| formula | space group | system | method | remark | result |
|---|---|---|---|---|---|
| (11-20) Hf₂GaN surface | R-3m, No. 166 | 9.5 Å film | mBEEF | - | DOS near E_F (about ±0.2 eV) 0.385 states/eV per atom |
| W₂Mo₃ | I4/mmm, No. 139 | - | r²SCAN+SOC | - | calculated band gap 0.00 eV |
| Ga₇P₃Sb₄ | Cm, No. 8 | point defect v_Ga× (site 7 of 7), 42-atom cell, from the pure elements | AM05 | doubtful: it includes the strain energy of another functional's geometry | E_form 1.27 eV |
| (001) Hf₂CrN₃ surface | Immm, No. 71 | 18.4 Å film | r²SCAN+rVV10 | - | net magnetization 0.50 μB/atom |